DFT results

The (10-11) surface of ZrBe5 (space group P6/mmm) (ending in half a plane of Be over Be and ZrBe2) was studied in DFT-r2SCAN, where its shift of the outer Be atoms toward the vacuum, relative to the slab midplane equals -0.12 Å.

Within DFT-r2SCAN, the (211) surface of SrMg4Ag2 (space group P42/mnm) (ending in Mg over MgAg) is found to have a shift of the outer Mg atoms toward the vacuum, relative to the slab midplane of -0.05 Å.

The (10-14) surface of VSiF6 (space group R-3) (ending in F over F and VSiF2) was studied in r2SCAN+U, where its shift of the outer F atoms toward the vacuum, relative to the slab midplane equals -0.04 Å.

Within DFT-r2SCAN, the (0001) surface of AgSbTeO₆ (space group P3̄1c) (terminated by a half-occupied layer of Ag, with 3 O beneath) is found to have a shift of the outer Ag atoms toward the vacuum, relative to the slab midplane of -0.47 Å.

The (100) surface of LaPdSn (space group Pnma) (ending in La over Sn) was studied in DFT-r2SCAN, where its shift of the outer La atoms toward the vacuum, relative to the slab midplane equals -0.36 Å.

The (0 0 1) surface of delta-FeAl₃Si₂ (space group Pbcn) (terminated by a half-occupied layer of Al, with Al and Si beneath) was studied in DFT-r2SCAN, where its shift of the outer Al atoms toward the vacuum, relative to the slab midplane equals 0.03 Å.

The (1 0 1) surface of Ba₂GeSb₄S₁₀ (space group P4₂/mbc) (terminated by a half-occupied layer of Ba, with a half-occupied layer of S, a half-occupied layer of Ba and SbS beneath) was studied in r2SCAN+rVV10, where its shift of the outer Ba atoms toward the vacuum, relative to the slab midplane equals -0.34 Å.

The (112̄1) surface of LaRu₃Si₂ (space group P6/mmm) (terminated by a half-occupied layer of Ru, with LaRu₂Si₂ beneath) was studied in DFT-r2SCAN, where its shift of the outer Ru atoms toward the vacuum, relative to the slab midplane equals -0.99 Å.

Within DFT-r2SCAN, the (0 1 0) surface of Cu₃Si (space group Pmmn) (terminated by a half-occupied layer of CuSi, with 2 Cu beneath) is found to have a shift of the outer Si atoms toward the vacuum, relative to the slab midplane of -0.22 Å and a shift of the outer Cu atoms toward the vacuum, relative to the slab midplane of -0.17 Å.

Within DFT-r2SCAN, the (100) surface of Gd2SiO5 (space group P21/c) (ending in O over Gd, O and SiO) is found to have a shift of the outer O atoms toward the vacuum, relative to the slab midplane of -0.17 Å.

The (1 1 0) surface of Ca₆ZrSe₈ (space group Fm3̄m) (terminated by a half-occupied layer of Se, with a half-occupied layer of Ca, a half-occupied layer of Se and Ca₂ZrSe₄ beneath) was studied in r2SCAN+rVV10, where its shift of the outer Se atoms toward the vacuum, relative to the slab midplane equals 0.05 Å.

Within DFT-r2SCAN, the (011̄2) surface of BaMgAu₂Zn₂ (space group P3̄m1) (Au-terminated, with BaMgZn₂ beneath) is found to have a shift of the outer Au atoms toward the vacuum, relative to the slab midplane of -0.42 Å.

Within r2SCAN+rVV10, the (11-20) surface of HgCdTe2 (space group P3m1) (ending in HgCdTe2 over HgCdTe2) is found to have a shift of the outer Hg atoms toward the vacuum, relative to the slab midplane of -0.60 Å, a shift of the outer Te atoms toward the vacuum, relative to the slab midplane of 0.20 Å and a shift of the outer Cd atoms toward the vacuum, relative to the slab midplane of -0.62 Å.

The (001) surface of La5Cu4As4O4Cl2 (space group I4/mmm) (ending in Cl over La) was studied in DFT-r2SCAN, where its shift of the outer Cl atoms toward the vacuum, relative to the slab midplane equals 0.05 Å.

The (1 1 0) surface of pyroxene NaGe₂VO₆ (O-terminated, with VO beneath) was studied in r2SCAN+U, where its shift of the outer O atoms toward the vacuum, relative to the slab midplane equals 0.08 Å.

Within DFT-r2SCAN, the (1 0 3) surface of ThCr2Si2-type SrCo₂P₂ (space group I4/mmm) (Co-terminated, with P beneath) is found to have a shift of the outer Co atoms toward the vacuum, relative to the slab midplane of -0.24 Å.